First-principles data

At the DFT-r2SCAN level, a neutral interstitial hydrogen atom (H_i) in InZnCu14 [P4/mmm] (supercell of 32 atoms) shows a maximum displacement of a host atom from its unrelaxed position of 0.057 Å.
At the DFT-r2SCAN level, a neutral N interstitial in Ta4Nb4CN3 [P3m1] (48-atom cell) shows a maximum displacement of a host atom from its unrelaxed position of 0.138 Å.
According to DFT-PBEsol, a neutral native phosphorus interstitial (P_i) in Ga2In5P6As [R3m] (supercell of 42 atoms) has a maximum displacement of a host atom from its unrelaxed position of 0.781 Å.
According to DFT-r2SCAN, a neutral native oxygen interstitial (O_i) in NbKRb2O4 [I-42m] (supercell of 32 atoms) has a maximum displacement of a host atom from its unrelaxed position of 0.566 Å.
According to DFT-r2SCAN, a neutral interstitial nitrogen atom (N_i) in Cu3Ni8 [C2/m] (supercell of 33 atoms) has a maximum displacement of a host atom from its unrelaxed position of 0.128 Å.
According to DFT-r2SCAN, a neutral vacancy on the gallium sublattice (V_Ga) (next to 1 N) in AlGa2N2P [P3m1] (supercell of 24 atoms) has a maximum displacement of a host atom from its unrelaxed position of 0.425 Å.
According to DFT-r2SCAN, neutral strontium on the barium site (Sr_Ba) in SrBaSi [Pnma] (supercell of 24 atoms) has a maximum displacement of a host atom from its unrelaxed position of 0.055 Å.
At the DFT-r2SCAN level, a neutral interstitial nitrogen atom (N_i) in Al3Cu2NiIr2 [Cmm2] (supercell of 32 atoms) shows a maximum displacement of a host atom from its unrelaxed position of 0.206 Å.
At the DFT-r2SCAN level, a neutral native tantalum interstitial (Ta_i) in TaRbP2O8 [C2/m] (supercell of 36 atoms) shows a maximum displacement of a host atom from its unrelaxed position of 1.979 Å.
According to DFT-r2SCAN, a neutral native titanium interstitial (Ti_i) in TiGeO4 [Cm] (supercell of 36 atoms) has a maximum displacement of a host atom from its unrelaxed position of 0.592 Å.
At the DFT-r2SCAN level, a neutral native palladium interstitial (Pd_i) in Sn3PdBa [I4mm] (supercell of 25 atoms) shows a maximum displacement of a host atom from its unrelaxed position of 0.346 Å.
At the DFT-r2SCAN level, a neutral interstitial carbon atom (C_i) in BiRh2Ba3O9 [P-3m1] (supercell of 30 atoms) shows a maximum displacement of a host atom from its unrelaxed position of 1.041 Å.
According to DFT-r2SCAN, a neutral native magnesium interstitial (Mg_i) in Ni2MgO5 [C2221] (supercell of 32 atoms) has a maximum displacement of a host atom from its unrelaxed position of 1.114 Å.
At the DFT-r2SCAN level, a neutral native indium interstitial (In_i) in In6P4AsSb [C2] (supercell of 36 atoms) shows a maximum displacement of a host atom from its unrelaxed position of 0.308 Å.
According to DFT-r2SCAN, a neutral vacancy on the cadmium sublattice (V_Cd) in FeCd4OSe4 [I-4] (supercell of 30 atoms) has a maximum displacement of a host atom from its unrelaxed position of 0.346 Å.
According to DFT-PBEsol, a neutral interstitial hydrogen atom (H_i) in GdKTe2 [R-3m] (supercell of 28 atoms) has a maximum displacement of a host atom from its unrelaxed position of 0.131 Å.
At the DFT-r2SCAN level, a neutral native selenium interstitial (Se_i) in ZnCd5Se6 [P3m1] (supercell of 36 atoms) shows a maximum displacement of a host atom from its unrelaxed position of 1.157 Å.
At the DFT-r2SCAN level, a neutral vacancy on the boron sublattice (V_B) in Al6BAs7 [R3m] (supercell of 56 atoms) shows a maximum displacement of a host atom from its unrelaxed position of 0.423 Å.
According to DFT-r2SCAN, a neutral interstitial hydrogen atom (H_i) in Al5GaP3As3 [Pm] (supercell of 24 atoms) has a maximum displacement of a host atom from its unrelaxed position of 0.514 Å.
At the DFT-r2SCAN level, a neutral H interstitial in Ge9C [Cm] (30-atom cell) shows a maximum displacement of a host atom from its unrelaxed position of 0.566 Å.
According to DFT-r2SCAN, a neutral interstitial lithium atom (Li_i) in CoCaTeO6 [P312] (supercell of 27 atoms) has a maximum displacement of a host atom from its unrelaxed position of 0.137 Å.
According to DFT-HSE06, a neutral native selenium interstitial (Se_i) in Zn6S5Se [C2] (supercell of 36 atoms) has a maximum displacement of a host atom from its unrelaxed position of 1.117 Å.
At the DFT-r2SCAN level, a neutral native oxygen interstitial (O_i) in ZrSc2Ba3O9 [P-3m1] (supercell of 30 atoms) shows a maximum displacement of a host atom from its unrelaxed position of 0.619 Å.
At the DFT-HSE06 level, a neutral As vacancy in Na3AlAs2 [Ibam] (48-atom cell) shows a maximum displacement of a host atom from its unrelaxed position of 0.346 Å.
According to DFT-r2SCAN, a neutral Re interstitial in MgAcReO6 [P312] (27-atom cell) has a maximum displacement of a host atom from its unrelaxed position of 2.706 Å.
At the DFT-r2SCAN level, a neutral vacancy on the oxygen sublattice (V_O) (site 3 of 3) in MnLi2TeO6 [C2] (supercell of 30 atoms) (remark: doubtful: a reported test of magnetic order or of stability may not show what is said of it) shows a maximum displacement of a host atom from its unrelaxed position of 1.567 Å.
At the DFT-r2SCAN level, a neutral Y interstitial in Y4Sb3S [Cmmm] (32-atom cell) shows a maximum displacement of a host atom from its unrelaxed position of 1.441 Å.
According to DFT-r2SCAN, a neutral native antimony interstitial (Sb_i) in ordered GaAs0.75Sb0.25 [I-42m] (supercell of 32 atoms) has a maximum displacement of a host atom from its unrelaxed position of 1.519 Å.
At the DFT-r2SCAN level, a neutral P interstitial in Al8P5Sb3 [Amm2] (32-atom cell) shows a maximum displacement of a host atom from its unrelaxed position of 0.508 Å.
At the DFT-r2SCAN level, a neutral interstitial xenon atom (Xe_i) in Cs2GeSe4 [P-1] (supercell of 28 atoms) shows a maximum displacement of a host atom from its unrelaxed position of 0.437 Å.
At the DFT-r2SCAN level, a neutral vacancy on the germanium sublattice (V_Ge) (site 4 of 11) in SnGe11 [Pm] (supercell of 24 atoms) shows a maximum displacement of a host atom from its unrelaxed position of 2.363 Å.
According to DFT-r2SCAN, a neutral interstitial fluorine atom (F_i) in Al4InCuO8 [F-43m] (supercell of 28 atoms) has a maximum displacement of a host atom from its unrelaxed position of 1.054 Å.